Computed values

1. Ni9PtFeMn (P4mm): PBE V/N 12 Å3/atom
2. FeCdO2 (P4/mmm), keeping the MgCdO2 lattice: PBE magnetic moment per atom 1.0 μB/atom
3. α-Ga4GeO8 (C2/m), strained +4.5% in shear between [010] and [001]: PET-OMat-S+D3(BJ) (machine-learned potential) strain energy per atom 5.887 meV/atom, stress in shear 3.732 GPa
4. C14 Laves phase Fe2Ti, uniaxial strain ε = +1.2% along [0001]: PBEsol magnetic moment per atom 0.8 μB/atom
5. TiSi5C6 (P31m): PBE heat of formation -0.2 eV/atom
6. TaBiPb2O6 (P4/mmm), at p = 6 GPa: PBE V/N 15 Å3/atom
7. Rb3CoNiO4 (Cmcm): PBE+U V/N 18 Å3/atom
8. Nb2V2ZrN5 (Imm2): PBEsol heat of formation -1.3 eV/atom
9. InZnCuSb2 (Pmmm): PBE heat of formation 0.2 eV/atom
10. ZrGeSi2O8 (I-4): PBEsol (remark: without LO-TO splitting) top zone-centre optical mode 916 1/cm
11. MoTiGeSi3 (C2), -0.75% (001) biaxial strain: PET-MAD-S 1.6 (machine-learned potential) V/N 14 Å3/atom
12. CuY2NaS4 (Cmcm), uniaxial strain ε = +1.5% along [001]: PBE0 calculated VBM–CBM gap 2.6 eV